[PBEsol] orthorhombic calcium lanthanum germanide (CaLaGe3) (space group Cmcm), (131) face: surface energy γ = 0.7 J/m^2
[r²SCAN+rVV10] cubic cesium bismuth selenide (Cs3BiSe3) (space group P213), (210) face: surface energy γ = 0.3 J/m^2
[r2SCAN] In2TeO5 (space group Pnma), (013) surface: surface energy γ = 0.4 J/m^2
[r2SCAN] rhombohedral lanthanum tantalum oxide (LaTa2O6) (space group R32), (01-12) face: surface energy γ = 1.2 J/m^2
[r2SCAN] orthorhombic magnesium iridium oxide (Mg2IrO4) (space group Imma), (001) face: surface energy γ = 1.4 J/m^2
[r²SCAN+rVV10] LiSr4BiTe3 (space group Pmmn), (012) surface: surface energy γ = 0.6 J/m^2
[r2SCAN] hexagonal intermetallic LiNi5Sn3(11-22) slab (space group P6322): surface energy γ = 1.1 J/m^2
[r2SCAN] ZrRuAs (space group P-62m), (20-21) surface: surface energy γ = 1.6 J/m^2
[r2SCAN] cubic lithium tungsten oxide (Li2WO4) (space group Fd-3m), (100) face (remark: may be polar): surface energy γ = 2.8 J/m^2
[PBEsol] NbZnAlGe (space group I-4m2), (001) surface: surface energy γ = 1.5 J/m^2
[r2SCAN] cubic Ag3Ge5P6(111) slab (space group I-43m) (remark: may be polar): surface energy γ = 0.9 J/m^2
[r2SCAN] Mn2FeCo5Sn2 (space group I4/mmm), (001) surface: surface energy γ = 0.6 J/m^2
[r2SCAN] tetragonal Si3P4(110) slab (space group I-42m): surface energy γ = 0.9 J/m^2
[r2SCAN] rhombohedral CaPoO3(01-12) slab (space group R3c): surface energy γ = 0.5 J/m^2
[r2SCAN] hexagonal intermetallic Mg2CuZn3(11-24) slab (space group P63/mmc): surface energy γ = 1.2 J/m^2
[r2SCAN] orthorhombic Sr2ScO2(BO3) (space group Ima2), (211) face: surface energy γ = 1.2 J/m^2
[r2SCAN] orthorhombic PtSbAs(112) slab (space group Pnma): surface energy γ = 0.8 J/m^2
[r²SCAN+rVV10] rhombohedral intermetallic RePt3(0001) slab (space group R-3m): surface energy γ = 1.9 J/m^2
[r2SCAN] hexagonal Y2HfGeN2(10-11) slab (space group P63/mmc): surface energy γ = 1.4 J/m^2
[r2SCAN] monoclinic lanthanum iron antimonide (La3Fe2Sb6) (space group P21/m), (011) face: surface energy γ = 0.8 J/m^2
[r2SCAN] monoclinic barium gadolinium scandium oxide (Ba16GdSc15O40) (space group Pm), (20-1) face: surface energy γ = 0.8 J/m^2
[r2SCAN] stibiotantalite (TaSbO4), (001) face: surface energy γ = 0.6 J/m^2
[r²SCAN+rVV10] CaMgSnS4 (space group P4122), (110) surface: surface energy γ = 0.6 J/m^2
[r2SCAN] Na2LiNbO4 (space group P2/c), (010) surface: surface energy γ = 0.6 J/m^2
[r²SCAN+rVV10] orthorhombic B5AsP4(110) slab (space group C2221) (remark: may be polar): surface energy γ = 2.3 J/m^2
[r2SCAN] hexagonal intermetallic YRh2(0001) slab (space group P63/mmc): surface energy γ = 1.9 J/m^2
[r²SCAN+rVV10] LaReB4 (space group Pbam), (211) surface: surface energy γ = 2.3 J/m^2
[r²SCAN+rVV10] trigonal gallium arsenide (Ga38As33) (space group P31m), (11-20) face: surface energy γ = 1.0 J/m^2
[r²SCAN+rVV10] trigonal Nb7S12F(0001) slab (space group P31m): surface energy γ = 0.0 J/m^2
[r2SCAN] hexagonal gadolinium chromium nitride (GdCr7N16) (space group P-6m2), (0001) face: surface energy γ = 1.2 J/m^2
[PBEsol] cubic intermetallic MgPdIn(111) slab (space group F-43m): surface energy γ = 0.8 J/m^2
[r2SCAN] orthorhombic CuSi2N3(110) slab (space group Cmc21): surface energy γ = 1.7 J/m^2